DFT results

bare monoclinic HfO2(-111), ordered monolayer of the sulfonic acid C4H10O3S (R-SO3H → RSO3* + H*, R = butyl, H* on a surface anion), 2.29 molecules per nm², 1 per cell
functional: rev-vdW-DF2
remark: this kind of calculation missed its lab check
monolayer thickness (top atom of the uncoated surface to top atom of the molecules, excluding H): 4.0 Å

adsorbate-free W(110) surface, ordered monolayer of the amine C10H6F17N (R-NH2 → RNH2*, R = 1H,1H,2H,2H-perfluorodecyl), packing density 3.54 molecules/nm², 1 per supercell
functional: rev-vdW-DF2
remark: this kind of calculation missed its lab check
monolayer thickness (top atom of the uncoated surface to top atom of the molecules, excluding H): 14.6 Å

adsorbate-free Cu(111) surface, ordered monolayer of the thiol C2H6S (R-SH → RS* + ½ H2, R = ethyl), packing density 5.21 molecules/nm², 2 per supercell
functional: rev-vdW-DF2
remark: this kind of calculation missed its lab check; without the metal adatoms that real thiolates bind
monolayer thickness (top atom of the uncoated surface to top atom of the molecules, excluding H): 4.1 Å

adsorbate-free Ru(0001) surface, ordered monolayer of the sulfonic acid C12H26O3S (R-SO3H → RSO3* + ½ H2, R = dodecyl), packing density 3.97 molecules/nm², 1 per supercell
functional: rev-vdW-DF2
remark: this kind of calculation missed its lab check
monolayer thickness (top atom of the uncoated surface to top atom of the molecules, excluding H): 13.8 Å